Compound	Symmetry	System	Functional	Remark	Result
Mo2CrPdN	P4/mmm	-	AM05+SOC	-	density of states N(E) averaged over approximately EF ± 0.2 eV 0.985 states/eV per atom; largest on-site spin moment 0.508 μB; largest orbital moment magnitude on any atom 0.006 μB
BaAgIn6	P4/mmm	-	MS2	-	density of states N(E) averaged over approximately EF ± 0.2 eV 0.282 states/eV per atom
TiNbRu2Co2	Imm2	biaxially strained by +1.5% in the (010) plane	HSE12s	-	density of states N(E) averaged over approximately EF ± 0.2 eV 0.777 states/eV per atom; strain energy 5.900 meV per atom; mean in-plane stress σ∥ (positive = tensile) 3.140 GPa
ordered TiCuGe0.5Si0.5Sb	P-4m2	in the Zr2Cu2GeSiSb2 lattice	PBEsol	-	density of states N(E) averaged over approximately EF ± 0.2 eV 0.371 states/eV per atom; G_VRH 36.14 GPa; Young's modulus E in the Hill approximation 92.98 GPa; elastic stiffness coefficient c11 127.3 GPa; elastic stiffness coefficient c12 52.57 GPa; elastic stiffness coefficient c13 56.10 GPa
Zr2S3	C2/m	-0.75% uniaxial strain along [100]	AM05	-	density of states N(E) averaged over approximately EF ± 0.2 eV 0.475 states/eV per atom
SrC6	Pm-3m	in the SrB6 lattice	PBEsol	-	density of states N(E) averaged over approximately EF ± 0.2 eV 0.508 states/eV per atom
Pd3Si4	C2/m	biaxially strained by +3% in the (100) plane	r2SCAN	doubtful: the average over energy may be far from the value at the Fermi level itself, and can even change the other way	density of states N(E) averaged over approximately EF ± 0.2 eV 0.345 states/eV per atom
CsReCl6	R-3m	pressurized to 2 GPa	r2SCAN	doubtful: the average over energy may be far from the value at the Fermi level itself, and can even change the other way	density of states N(E) averaged over approximately EF ± 0.2 eV 0.475 states/eV per atom